Computed values

- Al3B2Sb5 (R3m): r2SCAN mass density 4.735 g/cc, average nearest-neighbor distance 2.446 angstrom, cell parameter a 4.104 angstrom, unit cell dimension c 51.32 angstrom, average first-shell bond length around the Sb site 2.513 angstrom
- CaMgO2 (Pmmn): r2SCAN mass density 3.446 g/cc, average nearest-neighbor distance 2.171 angstrom, cell parameter a 3.147 angstrom, lattice constant b 4.609 angstrom, unit cell dimension c 6.404 angstrom, ⟨d⟩ from the Ca site to its 6 NNs 2.338 angstrom
- SnZnNa2SeTe3 (Cm): r2SCAN mass density 4.230 g/cc, average nearest-neighbor distance 2.660 angstrom, cell parameter a 8.523 angstrom, lattice constant b 8.747 angstrom, unit cell dimension c 8.347 angstrom, cell angle beta (conventional cell) 119.2 °
- Cu2InNi (I-4m2): r2SCAN mass density 9.353 g/cc, average nearest-neighbor distance 2.631 angstrom, cell parameter a 3.868 angstrom, unit cell dimension c 7.135 angstrom, ⟨d⟩ from the In site to its 12 NNs 2.666 angstrom
- ordered Zn0.75Cd0.25 (Pm-3m): r2SCAN mass density 7.877 g/cc, average nearest-neighbor distance 2.844 angstrom, cell parameter a 4.022 angstrom, ⟨d⟩ from the Zn site to its 12 NNs 2.844 angstrom
- In3AsN2 (Cmc21): r2SCAN mass density 6.530 g/cc, average nearest-neighbor distance 2.253 angstrom, cell parameter a 11.39 angstrom, lattice constant b 6.529 angstrom, unit cell dimension c 6.119 angstrom, average nearest-neighbor distance around N (CN = 4) 2.183 angstrom
- Sc3Y2N5 (R3m): r2SCAN mass density 3.987 g/cc, average nearest-neighbor distance 2.130 angstrom, cell parameter a 3.558 angstrom, unit cell dimension c 43.62 angstrom, ⟨d⟩ from the Y site to its 4 NNs 2.240 angstrom
- Zn4CsP2As (P4/mmm): HSE06 mass density 4.884 g/cc, average nearest-neighbor distance 2.617 angstrom, cell parameter a 4.132 angstrom, unit cell dimension c 10.58 angstrom, ⟨d⟩ from the Cs site to its 20 NNs 4.001 angstrom
- MoTi2Si6 (C222): r2SCAN mass density 4.842 g/cc, average nearest-neighbor distance 2.536 angstrom, cell parameter a 4.683 angstrom, lattice constant b 8.133 angstrom, unit cell dimension c 6.487 angstrom, ⟨d⟩ from the Ti site to its 10 NNs 2.650 angstrom
- RbSbTe2 (R-3m): r2SCAN mass density 5.088 g/cc, average nearest-neighbor distance 3.250 angstrom, cell parameter a 4.509 angstrom, unit cell dimension c 25.71 angstrom, ⟨d⟩ from the Rb site to its 6 NNs 3.667 angstrom
- ordered Si0.5Sn0.5 (C2/c): HSE06 mass density 4.572 g/cc, average nearest-neighbor distance 2.486 angstrom, cell parameter a 8.492 angstrom, lattice constant b 8.490 angstrom, unit cell dimension c 7.230 angstrom, cell angle beta (conventional cell) 125.1 °
- Zn3La2 (P-3m1): r2SCAN mass density 6.735 g/cc, average nearest-neighbor distance 2.796 angstrom, cell parameter a 4.400 angstrom, unit cell dimension c 6.969 angstrom, ⟨d⟩ from the La site to its 7 NNs 3.187 angstrom